Computed values

Within scalar-relativistic r²SCAN, a pair of neutral Co and Rb atoms in vacuum (lowest unrestricted SCF solution located) is found to have an expectation value of S² at a separation of 1.2 Å of 0.00, an expectation value of S² at a separation of 1.3 Å of 0.00, an expectation value of S² at a separation of 1.4 Å of 0.00, an expectation value of S² at a separation of 1.5 Å of 0.00, an expectation value of S² at a separation of 1.6 Å of 0.00 and an expectation value of S² at a separation of 1.8 Å of 2.04.